Simulation summary

## ScZr2C3 (space group C2/m, #12)
phonons alone in r2SCAN, at 300 K results
electron mean free path λ at 300 K (r2SCAN, with any SOC correction): 12.7 nm
intrinsic (phonon-limited) resistivity ρ at 300 K: 10.18 μΩ·cm